Simulation summary

At the PBEsol level, the neutral cobalt vacancy in tetragonal CuCoLa2C (space group P4/mmm, tetragonal) (cell size N_atoms = 30) shows a mean outward shift of the defect site's first shell of neighbours of 0.162 Å and a largest shift of a host atom of 0.162 Å.
According to HISS, a magnesium-on-aluminum substitution in B8 AlAs (substituted fraction x = 1/18) has a density of states within about 0.4 eV of the Fermi level of 0.207 states/eV per atom.
At the r²SCAN level, the (001) surface of Ti3Pd4 (space group I4/mmm) (10.2 Å film) shows a mean distance to the nearest neighbour of 2.590 Å, a distance between the film's outermost nuclei of 8.169 Å and a shortest distance between two atoms of 2.522 Å.
At the vdW-DF2 level, an aluminum-on-zinc substitution in cubic Zn2Ti3O (space group P4_132, cubic) (substituted fraction x = 1/8) shows a density of states within about 0.4 eV of the Fermi level of 0.848 states/eV per atom.
At the HSE12 level, the (010) surface of Rb2BaSn2Se4 (space group C2/m) (8.5 Å film) shows an ionization potential of 4.28 eV.
At the PET-OMat-S (machine-learned potential) level, tetragonal Sn2InCu (space group P4/mmm, tetragonal) shows a lowest optical phonon at the zone centre (negative if imaginary) of 35.19 cm⁻¹.
At the vdW-DF2 level, a neutral In vacancy (site 1 of 3) in ScInN2 (space group P4mm) (48-atom cell) shows a largest spin moment on one atom of 0.115 μB.
According to HSE06, an antimony-on-arsenic substitution in tetragonal Sc5As4S (space group I4/m, tetragonal) (substituted fraction x = 1/16) has a substitution energy of 1.36 eV.
According to MACE-MPA-0 (machine-learned potential), the neutral carbon vacancy in tetragonal CuBa4NaC2O10 (space group I-42m, tetragonal) (36-atom cell, chemical potentials of the pure elements) has a formation energy of 6.76 eV.
At the r²SCAN level, a mercury-on-silver substitution in cubic BiSnAg (space group F-43m, cubic) (substituted fraction x = 1/8) shows a density of states within about 0.4 eV of the Fermi level of 0.371 states/eV per atom.
According to HSEsol, trigonal Be2MgP2(11-20) (space group P-3m1, trigonal) (d_slab = 12.7 Å) (remark: doubtful: it includes the strain energy of another functional's geometry) has a surface energy of 1.02 J/m².
According to HSE06, tetragonal ZnSc2(100) (space group I4/mmm, tetragonal) (d_slab = 6.5 Å) has a theoretical band gap of 0.00 eV.
According to r²SCAN, the neutral nitrogen vacancy in orthorhombic Al4NP2As (space group Pmm2, orthorhombic) (32-atom cell, chemical potentials of the pure elements) has a formation energy of 3.65 eV.
At the HISS level, cubic AlNi2Mg (space group Fm-3m, cubic) shows a density of states within about 0.4 eV of the Fermi level of 0.397 states/eV per atom.
According to HISS, the (010) surface of Ag2AuGaF6 (space group C2/m) (17.1 Å film) has a theoretical smallest direct gap of 3.938 eV.
At the r²SCAN level, a sodium-on-vanadium substitution in alpha-V2O5 (space group Pmmn, orthorhombic) (substituted fraction x = 1/8) (remark: doubtful: it includes the strain energy of another functional's geometry) shows a substitution energy of 7.34 eV.
According to PBEsol, orthorhombic Al2SSe2(100) (space group Imm2, orthorhombic) (d_slab = 11.4 Å) has an electron affinity of 4.15 eV.
According to HSE06, a neutral W vacancy (site 1 of 2) in W2Mo3AlN6 (space group P3m1) (48-atom cell, from the pure elements) (remark: doubtful: it includes the strain energy of another functional's geometry) has a formation energy of 0.07 eV.
At the PBEsol level, rhombohedral ZrAg2Cl6 (space group R-3, rhombohedral) shows a bulk modulus of 15 GPa.
According to r²SCAN, a (110) film of LaPtAs (about 7 Å thick (on the ordered crystal's own axes), with Eu for the outermost La) has a net magnetic moment of 0.92 μB per atom.
According to r2SCAN+rVV10, monoclinic AlAuS2(010) (space group P2/c, monoclinic) (d_slab = 3.5 Å) has an ionization potential of 5.49 eV.
According to r²SCAN, stannite CdCu2SiTe4 (space group I-42m, tetragonal) has a lattice constant a of 6.153 Å and a lattice constant c of 11.85 Å. As measured, it has a = 6.11 Å (tetragonal).
At the SevenNet-0 (machine-learned potential) level, orthorhombic Zn4PdAg3Ba2 (space group C222, orthorhombic) (remark: doubtful: it relaxed to a cell whose proportions differ from the given one's by over 8%) shows a formation energy of -0.33 eV per atom.
According to mBEEF, orthorhombic Zn5Ni2La(010) (space group Immm, orthorhombic) (d_slab = 3.6 Å) (remark: doubtful: it includes the strain energy of another functional's geometry) has a surface energy of 1.14 J/m².